DFT results

cubic antiperovskite Ca3SbN; r2SCAN+rVV10; highest Γ-point phonon frequency without LO–TO splitting 330 cm⁻¹; ν (strongest IR line) 330 cm⁻¹; fraction of the total IR intensity in the strongest line 84 %; IR intensity of the strongest mode 4226 km/mol per formula unit; total IR intensity per unit volume 44.88 km/mol per Å³